First-principles data

formula	symmetry	case	theory	result
La$_{4}$Pd$_{3}$Rh	P$\bar{1}$	-1% biaxial strain in the (001) plane	r²SCAN	d$_{max}$ from La to its first coordination shell 3.355 Å; out-of-plane strain normal to (001) 1.273 %
Ag$_{3}$La$_{4}$Pd	Pmm2	+1.5% biaxial strain in the (001) plane	r²SCAN	d$_{max}$ from La to its first coordination shell 3.337 Å; out-of-plane strain normal to (001) -1.964 %
Al$_{2}$FeLa$_{3}$O$_{9}$	Cmmm	-1.6% uniaxial strain along [010]	r²SCAN	d$_{max}$ from La to its first coordination shell 2.715 Å; mean lateral strain ε$_{lat}$ 0.390 %
lanthanum ferrite	Imma	-	r²SCAN	d$_{max}$ from La to its first coordination shell 3.237 Å
double perovskite La$_{2}$LiNbO$_{6}$	-	-0.5% uniaxial strain along [001]	r²SCAN	d$_{max}$ from La to its first coordination shell 2.818 Å; mean lateral strain ε$_{lat}$ 0.168 %
Co$_{2}$In$_{2}$LaY$_{3}$	Cm	-1% biaxial strain in the (001) plane	r²SCAN	d$_{max}$ from La to its first coordination shell 2.489 Å; out-of-plane strain normal to (001) 0.627 %
LaO$_{6}$Sr$_{2}$Ta	C2/m	-3% biaxial strain in the (001) plane	HSE06	d$_{max}$ from La to its first coordination shell 2.383 Å; out-of-plane strain normal to (001) 3.026 %
BaCuLaS$_{2}$Se	Cmcm	+1.5% biaxial strain in the (100) plane	r²SCAN	d$_{max}$ from La to its first coordination shell 3.015 Å; out-of-plane strain normal to (100) -0.658 %
La3Ni2Sn7	Cmmm	-0.8% uniaxial strain along [010]	r²SCAN	d$_{max}$ from La to its first coordination shell 3.634 Å; mean lateral strain ε$_{lat}$ 0.204 %
Ca$_{3}$LaSe$_{4}$	Cmmm	-	r²SCAN	d$_{max}$ from La to its first coordination shell 3.032 Å
AgLa$_{4}$S$_{7}$	C2/m	-1.2% biaxial strain in the (010) plane	r²SCAN	d$_{max}$ from La to its first coordination shell 3.441 Å; out-of-plane strain normal to (010) 0.995 %
Ce$_{2}$In$_{2}$La	Imm2	+0.8% uniaxial strain along [100]	GGA-PBEsol	d$_{max}$ from La to its first coordination shell 3.844 Å; mean lateral strain ε$_{lat}$ -0.347 %
LaO$_{2}$ScSe	Cmcm	+1.2% uniaxial strain along [100]	HSE06	d$_{max}$ from La to its first coordination shell 2.405 Å; mean lateral strain ε$_{lat}$ -0.288 %
IrLa$_{4}$S$_{2}$Se	P2/m	-1.2% uniaxial strain along [001]	r²SCAN	d$_{max}$ from La to its first coordination shell 3.096 Å; mean lateral strain ε$_{lat}$ 0.353 %
La3Cu2Sn4	C2/m	-2% biaxial strain in the (100) plane	r²SCAN	d$_{max}$ from La to its first coordination shell 3.700 Å; out-of-plane strain normal to (100) 1.736 %
La4IrRh3Au2	Cm	+1.5% uniaxial strain along [100]	r²SCAN	d$_{max}$ from La to its first coordination shell 3.491 Å; mean lateral strain ε$_{lat}$ -0.521 %